cubic ordered Mg₀.₇₅Hg₀.₂₅S (P-43m), nitrogen dopant on a sulfur site
functional: the study of a defect (r2SCAN, along one configuration coordinate)
width of the defect's emission band at half its height, at 300 K: 0.47 eV
defect's Huang-Rhys factor: 18.3

monoclinic Cu₂GeO₃ (Cc), chromium dopant on a germanium site
functional: the study of a defect (r2SCAN, along one configuration coordinate)
width of the defect's emission band at half its height, at 300 K: 0.28 eV
defect's Huang-Rhys factor: 3.8

Cd2SnSiAs4 (I-4), Mn on Si's site
functional: the study of a defect (r2SCAN+rVV10, along one configuration coordinate)
width of the defect's emission band at half its height, at 300 K: 0.15 eV

MgBeSi2P4 (I-4), Ge on P's site
functional: the study of a defect (r2SCAN, along one configuration coordinate)
width of the defect's emission band at half its height, at 300 K: 0.30 eV
defect's Huang-Rhys factor: 7.0

X2-Y2SiO5 (C2/c), B on Si's site
functional: the study of a defect (r2SCAN, along one configuration coordinate)
width of the defect's emission band at half its height, at 300 K: 0.82 eV
defect's Huang-Rhys factor: 19.3

chalcopyrite AgInS₂ (I-42d), vanadium dopant on an indium site
functional: the study of a defect (r2SCAN, along one configuration coordinate)
width of the defect's emission band at half its height, at 300 K: 0.29 eV
defect's Huang-Rhys factor: 6.6

orthorhombic Bi₂₄V₂O₄₁ (P222), tin dopant on a vanadium site
functional: the study of a defect (r2SCAN, along one configuration coordinate)
width of the defect's emission band at half its height, at 300 K: 0.55 eV
defect's Huang-Rhys factor: 17.2

chalcopyrite ZnGeP2 (I-42d), Mn on Ge's site
functional: the study of a defect (r2SCAN, along one configuration coordinate)
width of the defect's emission band at half its height, at 300 K: 0.16 eV

monoclinic MgV₂O₆ (C2/m), copper dopant on a magnesium site
functional: the study of a defect (r2SCAN, along one configuration coordinate)
width of the defect's emission band at half its height, at 300 K: 0.45 eV
defect's Huang-Rhys factor: 9.1

pyrochlore Sc₂Si₂O₇ (Fd-3m), manganese dopant on a silicon site
functional: the study of a defect (r2SCAN, along one configuration coordinate)
width of the defect's emission band at half its height, at 300 K: 0.64 eV
defect's Huang-Rhys factor: 9.4

monoclinic Cu₂Al₂Se₃S (C2), vanadium dopant on an aluminum site
functional: the study of a defect (r2SCAN, along one configuration coordinate)
width of the defect's emission band at half its height, at 300 K: 0.31 eV
defect's Huang-Rhys factor: 11.4

cubic ordered In₀.₇₅Al₀.₂₅As (P-43m), platinum dopant on an indium site
functional: the study of a defect (r2SCAN+rVV10, along one configuration coordinate)
width of the defect's emission band at half its height, at 300 K: 0.24 eV
defect's Huang-Rhys factor: 10.3

orthorhombic Ag₂SiSe₃ (Cmc2₁), vanadium dopant on a silicon site
functional: the study of a defect (r2SCAN+rVV10, along one configuration coordinate)
width of the defect's emission band at half its height, at 300 K: 0.24 eV
defect's Huang-Rhys factor: 6.7

rhombohedral CdInPS (R3m), chromium dopant on an indium site
functional: the study of a defect (r2SCAN+rVV10, along one configuration coordinate)
width of the defect's emission band at half its height, at 300 K: 0.30 eV
defect's Huang-Rhys factor: 8.8

zircon-type ScVO₄, magnesium dopant on a scandium site
functional: the study of a defect (r2SCAN, along one configuration coordinate)
width of the defect's emission band at half its height, at 300 K: 0.54 eV
defect's Huang-Rhys factor: 9.5

orthorhombic Pb₃ZrTi₂O₉ (Pmm2), manganese dopant on a zirconium site
functional: the study of a defect (r2SCAN, along one configuration coordinate)
width of the defect's emission band at half its height, at 300 K: 0.67 eV
defect's Huang-Rhys factor: 17.8